r2SCAN run on CaF2 (Fm-3m), La on Ca's site, net spin 0 μB at charge +1 and 1 μB at charge 0 (remark: this method missed its lab check) finished: transition level above valence band (+1/0) = 7.37 eV, transition level below conduction band (+1/0) = 0.66 eV
DD-r2SCAN run on AlN, C substitutional on Al, net magnetization 0 μB (q = -1), 1 μB (q = -2), metastable geometry for q = -1 (remark: it has rearranged away from the named sites; one charge is never the lowest (negative U)) finished: transition level above valence band (-1/-2) = 5.37 eV, transition level below conduction band (-1/-2) = 1.28 eV
G0W0 from r2SCAN + r2SCAN+rVV10 relaxation energies run on rhombohedral Bi2Se3, interstitial Pd (remark: a lower state may be missing; spin-orbit coupling matters here, and is left out; less sure for a partly filled d or f shell; a charge may not be stable; not converged with the cell's size; not checked against measurements) finished: transition level above valence band (+1/0) = 0.37 eV
G0W0 from r2SCAN + r2SCAN relaxation energies run on tetragonal PbTiO3 (P4mm), K on Ti's site (remark: the host's gap is unsure; the carriers probably lie mostly on the host's atoms; not converged with the cell's size; not checked against measurements) finished: transition level above valence band (-1/-3) = 0.59 eV
r2SCAN with HSE06 band edges run on Al7InN8 (Cm, #8), interstitial Pd, chemically ordered alloy (remark: a lower state may be missing; less sure for a partly filled d or f shell; an unsure finite-size correction; the host's gap may be too narrow) finished: transition level above valence band (+3/+2) = 0.46 eV, transition level below conduction band (+3/+2) = 4.07 eV, transition level above valence band (+2/+1) = 1.24 eV, transition level below conduction band (+2/+1) = 3.29 eV
r2SCAN run on Pb dissolved interstitially in amorphous silicon nitride SiN:H with 20% H, average of the lowest-energy sites of the cells (remark: not checked against measurements; the glass is a bond-switching model; the guest binds to a flaw of the glass in some cells; inside a band) finished: transition level above valence band (+4/+2) = -0.34 eV
HSE06 run on V_Sn center (V = vanadium) in free-standing monolayer SnS2 (1T polytype) (remark: such values missed their lab check) finished: transition level above valence band (-1/-2) = 3.08 eV, transition level below conduction band (-1/-2) = -0.55 eV, transition level relative to the vacuum level (-1/-2) = -4.37 eV
DD-r2SCAN run on OZn, Ir substitutional on Zn, M_tot = 2 μ_B at q = +1, M_tot = 3 μ_B at q = 0 finished: transition level above valence band (+1/0) = 2.56 eV, transition level below conduction band (+1/0) = 0.79 eV
r2SCAN+rVV10 with HSE06 band edges run on galena (PbS) (Fm-3m, #225), In substitutional on Pb (remark: spin-orbit coupling matters here, and is left out; a charge may not be stable; this method missed its lab check) finished: transition level above valence band (+1/-1) = 0.73 eV, transition level below conduction band (+1/-1) = 0.07 eV
HISS run on Si, Pt-Si pair (Pt_Si–Si_i), M_tot = 1 μ_B at q = +1, M_tot = 0 μ_B at q = 0 (remark: it has rearranged away from the named sites; this method missed its lab check) finished: transition level above valence band (+1/0) = 0.16 eV, transition level below conduction band (+1/0) = 1.26 eV
DD-r2SCAN run on beta-N4Si3, C-Ge pair (C_Si–Ge_Si), net magnetization 1 μB (q = +1), 0 μB (q = 0), metastable geometry for q = 0 finished: transition level above valence band (+1/0) = 1.32 eV, transition level below conduction band (+1/0) = 5.63 eV
r2SCAN+rVV10 run on free-standing TiS3 monolayer with an H adatom (remark: a carrier spreads over the cell; the same atoms are lower as another defect; such values missed their lab check) finished: transition level above valence band (0/-1) = 0.68 eV, transition level below conduction band (0/-1) = -0.16 eV, transition level relative to the vacuum level (0/-1) = -4.91 eV
r2SCAN run on α-Al2O3 (R-3c, #167), N substitutional on O, M_tot = 0 μ_B at q = +1, M_tot = 1 μ_B at q = 0 (remark: the spin is unsure; this method missed its lab check) finished: transition level above valence band (+1/0) = 0.31 eV, transition level below conduction band (+1/0) = 6.84 eV
HSE06 run on HfSiO4 (I41/amd), Ag on Hf's site (remark: less sure for a partly filled d or f shell; the host's gap may be too narrow) finished: transition level above valence band (+1/0) = 0.42 eV, transition level below conduction band (+1/0) = 6.83 eV, transition level above valence band (0/-1) = 0.86 eV, transition level below conduction band (0/-1) = 6.39 eV, transition level above valence band (-1/-2) = 1.77 eV, transition level below conduction band (-1/-2) = 5.47 eV
HSE06 run on O4SiZr (I41/amd, #141), F-La pair (F_O–La_Zr), most favourable atomic arrangement for each defect charge (remark: not checked against measurements) finished: transition level above valence band (+1/0) = 0.26 eV, pressure coefficient of the transition level's height above the valence band (+1/0) = -6 meV/GPa, pressure coefficient of the transition level's depth below the conduction band (+1/0) = 34 meV/GPa
HSE06 run on InP, Be-vacancy pair (Be_In–Va_P), most favourable atomic arrangement for each defect charge finished: transition level above valence band (+2/0) = 0.52 eV, pressure coefficient of the transition level's height above the valence band (+2/0) = -101 meV/GPa, pressure coefficient of the transition level's depth below the conduction band (+2/0) = 190 meV/GPa